Calculated properties

an extra indium atom in sp² amorphous BN (mean over cells' lowest sites) was studied in DD-PBE0 on r2SCAN geometries (remark: not checked against measurements; the glass is a bond-switching model; charge or spin leaves the guest in some cells; this method may prefer other sites), where its transition level ε(2+/+) measured from the VBM equals 0.28 eV.

Ta incorporated on the Hf sublattice in HfO2 (hafnium oxide) [Pca21, orthorhombic] (net spin 0 μB at charge -3 and 1 μB at charge -4) was studied in HSE06, where its transition level ε(3-/4-) measured from the VBM equals 5.54 eV and its transition level ε(3-/4-) measured down from the CBM equals 0.55 eV.

Within r2SCAN+rVV10 with HSE06 band edges, interstitial Ta in CdI2-type hafnium disulfide (remark: a lower state may be missing; not converged with the cell's size; spin-orbit coupling matters here, and is left out; less sure for a partly filled d or f shell; a charge may not be stable) is found to have a transition level ε(4+/3+) measured from the VBM of 0.59 eV and a transition level ε(4+/3+) measured down from the CBM of 1.26 eV.

Interstitial Si in zinc blende cadmium sulfide was studied in DD-RSH-CAM (remark: a lower state may be missing; the guest may have taken a host atom's site; this method missed its lab check), where its transition level ε(4+/2+) measured from the VBM equals 1.44 eV, its transition level ε(4+/2+) measured down from the CBM equals 1.24 eV, its transition level ε(2+/0) measured from the VBM equals 2.32 eV and its transition level ε(2+/0) measured down from the CBM equals 0.36 eV.

Within r2SCAN with HSE06 band edges, W on Ga's site in zinc-blende GaP [F-43m] (remark: spin-orbit coupling matters here, and is left out; less sure for a partly filled d or f shell) is found to have a transition level ε(+/0) measured from the VBM of 1.03 eV, a transition level ε(+/0) measured down from the CBM of 1.23 eV, a transition level ε(0/-) measured from the VBM of 1.46 eV and a transition level ε(0/-) measured down from the CBM of 0.80 eV.

Al on W's site in free-standing monolayer 2H-WS2 was studied in HSE06 (remark: such values missed their lab check), where its transition level ε(0/-) measured from the VBM equals 1.26 eV, its transition level ε(0/-) measured down from the CBM equals 1.10 eV, its charge-state transition energy E(0/-1) on the absolute vacuum scale equals -4.86 eV, its transition level ε(-/2-) measured from the VBM equals 2.24 eV, its transition level ε(-/2-) measured down from the CBM equals 0.12 eV and its charge-state transition energy E(-1/-2) on the absolute vacuum scale equals -3.88 eV.

Interstitial F in C (carbon) [Fd-3m, cubic] was studied in DD-RSH-CAM (remark: a lower state may be missing; not converged with the cell's size; this method missed its lab check), where its transition level ε(0/-) measured from the VBM equals 5.17 eV and its transition level ε(0/-) measured down from the CBM equals 0.39 eV.

C on As's site next to a vacancy of As in zinc-blende GaAs [F-43m] (in its lowest form at each charge) was studied in HSE06, where its transition level ε(2+/0) measured from the VBM equals 0.32 eV, its pressure dependence of the (+2/0) level above E_V, d(E_T − E_V)/dP equals -94 meV/GPa and its d[E_C − ε(+2/0)]/dP equals 211 meV/GPa.

Nb on C's site in 3C-SiC [F-43m] was studied in HSE06 + a hydrogenic model with r2SCAN's band mass (remark: less sure for a partly filled d or f shell), where its transition level ε(+/0) measured from the VBM equals 2.19 eV and its transition level ε(+/0) measured down from the CBM equals 0.04 eV.

Within DD-r2SCAN, Br incorporated on the O sublattice in low quartz (silica) (net spin 0 μB at charge +1 and 1 μB at charge 0) is found to have a transition level ε(+/0) measured from the VBM of 7.16 eV and a transition level ε(+/0) measured down from the CBM of 3.42 eV.

Within HISS, a vacancy of N in wurtzite GaN [P63mc] (net spin 0 μB at charge +1 and 1 μB at charge 0) (remark: this method missed its lab check) is found to have a transition level ε(+/0) measured from the VBM of 3.62 eV and a transition level ε(+/0) measured down from the CBM of 0.43 eV.

Within G₀W₀@r2SCAN + r2SCAN+rVV10 relaxation energies, C incorporated on the Se sublattice in 2H-tungsten diselenide [P63/mmc, hexagonal] (remark: not converged with the cell's size; not checked against measurements) is found to have a transition level ε(0/-) measured from the VBM of 0.83 eV.

substitutional defect Ru_Pt in an unsupported 1T-PtSe2 sheet one monolayer thick was studied in dielectric-dependent range-separated hybrid r2SCAN (remark: such values missed their lab check), where its transition level ε(-/2-) measured from the VBM equals 2.59 eV, its transition level ε(-/2-) measured down from the CBM equals -0.11 eV and its charge-state transition energy E(-1/-2) on the absolute vacuum scale equals -3.86 eV.

N on O's site in amorphous In-Ga-Zn oxide (In:Ga:Zn = 3:1:2) (at an O site originally bonded to Ga at 1.95 Å, In at 2.08 Å, In at 2.19 Å, In at 2.27 Å) was studied in HSE06 (remark: a learned potential made the glass; not checked against measurements, and a related check on crystals missed; one site in one model), where its transition level ε(+/-) measured from the VBM equals 1.67 eV.

Within HSE06, interstitial Fe in ordered Hf0.5Zr0.5O2 [P-1, triclinic] (an ordered alloy) (remark: a lower state may be missing; less sure for a partly filled d or f shell; the host's gap may be too narrow; this method missed its lab check) is found to have a transition level ε(0/-) measured from the VBM of 4.98 eV and a transition level ε(0/-) measured down from the CBM of 0.47 eV.

Within DD-RSH-CAM, P on O's site in monoclinic ZrO2 [P21/c] (on the 4e site with 3 Zr + 1 O neighbours at a mean 2.21 Å) (remark: this method missed its lab check) is found to have a transition level ε(3+/+) measured from the VBM of 3.75 eV, a transition level ε(3+/+) measured down from the CBM of 2.54 eV, a transition level ε(+/-) measured from the VBM of 4.23 eV and a transition level ε(+/-) measured down from the CBM of 2.06 eV.